{"formula": "pristine amorphous Al₂O₃ surface", "case": "one impact of a neutral 25 eV Ar atom, projectile launched perpendicular to the surface, aimed to miss oxygen 1.5 Å deep by 0.83 Å and aluminum 1.9 Å deep by 1.21 Å, 0 K substrate, depths taken from the highest host atom, negative above it", "xc": "r²SCAN molecular dynamics", "remark": "one trajectory, not a mean; a learned potential made the glass", "distance of the incident particle from the nearest target atom 1.2 fs into the simulation [Å]": 3.33, "distance of the incident particle from the nearest target atom 7.1 fs into the simulation [Å]": 2.71, "distance of the incident particle from the nearest target atom 13.1 fs into the simulation [Å]": 2.13, "distance of the incident particle from the nearest target atom 19.7 fs into the simulation [Å]": 1.75, "distance of the incident particle from the nearest target atom 21.2 fs into the simulation [Å]": 1.74, "distance of the incident particle from the nearest target atom 30.4 fs into the simulation [Å]": 1.80}
{"formula": "restructured form of amorphous SiO₂ with F", "case": "one impact of a neutral 50 eV Ar atom, tilted 30° from normal incidence, impact parameter 1.24 Å relative to O 2.6 Å under the top and 1.90 Å relative to Si 4.0 Å under the top, 0 K, depth referenced to the highest host atom (negative above)", "xc": "r²SCAN molecular dynamics", "remark": "one trajectory, not a mean; a learned potential made the glass", "distance of the incident particle from the nearest target atom 0.8 fs into the simulation [Å]": 3.25, "distance of the incident particle from the nearest target atom 5 fs into the simulation [Å]": 2.83, "distance of the incident particle from the nearest target atom 9.2 fs into the simulation [Å]": 2.52, "distance of the incident particle from the nearest target atom 13.4 fs into the simulation [Å]": 2.36, "distance of the incident particle from the nearest target atom 17.6 fs into the simulation [Å]": 2.38, "distance of the incident particle from the nearest target atom 21.9 fs into the simulation [Å]": 2.25}
{"formula": "clean Si₀.₅Ge₀.₅(100)-p(2×2) surface with buckled dimers", "case": "one impact of a neutral 15 eV Ar atom, perpendicular impact on a slab at 0 K, lateral offsets of 0.80 Å from an uppermost Ge and 1.81 Å from Ge lying 1.5 Å below the top, depth positive below the highest host atom", "xc": "r²SCAN molecular dynamics", "remark": "one trajectory, not a mean", "distance of the incident particle from the nearest target atom 51.5 fs into the simulation [Å]": 2.56, "distance of the incident particle from the nearest target atom 64.9 fs into the simulation [Å]": 3.20, "distance of the incident particle from the nearest target atom 91.4 fs into the simulation [Å]": 2.63, "distance of the incident particle from the nearest target atom 123.9 fs into the simulation [Å]": 2.24, "distance of the incident particle from the nearest target atom 174.9 fs into the simulation [Å]": 3.18, "distance of the incident particle from the nearest target atom 204.9 fs into the simulation [Å]": 3.98}
{"formula": "initially bare TiN(100), after 11.2 exchanges per nm² of N for 2 O", "case": "one impact of a neutral 25 eV Ar atom, polar angle 0°, incoming line 1.72 Å from O (0.4 Å above top) and 1.61 Å from O (0.2 Å above top), 0 K substrate, depths below the host's highest atom, negative above it", "xc": "r²SCAN molecular dynamics", "remark": "one trajectory, not a mean", "distance of the incident particle from the nearest target atom 40 fs into the simulation [Å]": 2.19, "distance of the incident particle from the nearest target atom 53.8 fs into the simulation [Å]": 2.24, "distance of the incident particle from the nearest target atom 72.6 fs into the simulation [Å]": 2.23, "distance of the incident particle from the nearest target atom 97.9 fs into the simulation [Å]": 2.39, "distance of the incident particle from the nearest target atom 134.8 fs into the simulation [Å]": 3.18, "distance of the incident particle from the nearest target atom 151.6 fs into the simulation [Å]": 3.55}
{"formula": "fluorinated monoclinic HfO2(-111), with 18.3 F per nm², after adding 3.1 HF per nm²", "case": "one impact of a neutral 25 eV Ar atom, normal incidence, impact parameter 1.60 Å to F (2.5 Å below the top) and 0.76 Å to another F (3.6 Å below the top), slab at 0 K, depths below the host's highest atom, negative above it", "xc": "r²SCAN molecular dynamics", "remark": "one trajectory, not a mean", "distance of the incident particle from the nearest target atom 36.8 fs into the simulation [Å]": 2.04, "distance of the incident particle from the nearest target atom 43 fs into the simulation [Å]": 1.82, "distance of the incident particle from the nearest target atom 48.4 fs into the simulation [Å]": 1.63, "distance of the incident particle from the nearest target atom 88.4 fs into the simulation [Å]": 2.47, "distance of the incident particle from the nearest target atom 185.9 fs into the simulation [Å]": 2.65, "distance of the incident particle from the nearest target atom 286.4 fs into the simulation [Å]": 3.11}
{"formula": "clean MgO(100)", "case": "one impact of a neutral 15 eV Ar atom, normal impact, line of incidence missing the top O by 1.09 Å and the top Mg by 1.11 Å, substrate at 0 K, z measured downward from the highest host atom, z < 0 above", "xc": "r²SCAN molecular dynamics", "remark": "one trajectory, not a mean", "distance of the incident particle from the nearest target atom 74.7 fs into the simulation [Å]": 2.43, "distance of the incident particle from the nearest target atom 104.7 fs into the simulation [Å]": 2.50, "distance of the incident particle from the nearest target atom 122.7 fs into the simulation [Å]": 2.52, "distance of the incident particle from the nearest target atom 136.8 fs into the simulation [Å]": 2.86, "distance of the incident particle from the nearest target atom 151.4 fs into the simulation [Å]": 3.37, "distance of the incident particle from the nearest target atom 166 fs into the simulation [Å]": 4.00}
{"formula": "Cl-terminated Si(100)-(2×1) with 6.8 Cl per nm² replaced by F", "case": "one impact of a neutral 25 eV Ar atom, normal incidence, aimed 0.1 Å from the highest Si atom, on a line passing 0.59 Å from an F 1.5 Å above the top and 0.10 Å from an Si at the top, slab at 0 K, depths below the host's highest atom, negative above it", "xc": "r²SCAN molecular dynamics", "remark": "one trajectory, not a mean", "distance of the incident particle from the nearest target atom 1.2 fs into the simulation [Å]": 3.23, "distance of the incident particle from the nearest target atom 7.1 fs into the simulation [Å]": 2.59, "distance of the incident particle from the nearest target atom 13 fs into the simulation [Å]": 1.99, "distance of the incident particle from the nearest target atom 20.4 fs into the simulation [Å]": 1.58, "distance of the incident particle from the nearest target atom 30.5 fs into the simulation [Å]": 2.30, "distance of the incident particle from the nearest target atom 43.4 fs into the simulation [Å]": 2.29}
{"formula": "free monolayer of h-BN", "case": "one impact of a neutral 25 eV F atom, incident along the normal, aimed at a point 0.1 Å from the highest B atom, on a line that passes 0.10 Å from B at the top and 1.38 Å from N at the top, slab at 0 K, depths below the host's highest atom, negative above it", "xc": "r²SCAN molecular dynamics", "remark": "one trajectory, not a mean", "distance of the incident particle from the nearest target atom 0.6 fs into the simulation [Å]": 3.06, "distance of the incident particle from the nearest target atom 4.5 fs into the simulation [Å]": 2.43, "distance of the incident particle from the nearest target atom 8.4 fs into the simulation [Å]": 1.78, "distance of the incident particle from the nearest target atom 12.3 fs into the simulation [Å]": 1.12, "distance of the incident particle from the nearest target atom 14.7 fs into the simulation [Å]": 0.92, "distance of the incident particle from the nearest target atom 28.1 fs into the simulation [Å]": 2.06}